Calculated properties

| crystal | space group | system | functional | remark | result |
|---|---|---|---|---|---|
| Pb₂HfZrO₆ | P4/mmm | at 8 GPa | LDA | - | average volume per atom 13.2 Å^3/atom |
| Pt₂SeTe₃ | P-1 | - | rev-vdW-DF2 | doubtful | electronic DOS in a window of about ±0.4 eV centered on the Fermi energy 0.360 states/eV per atom |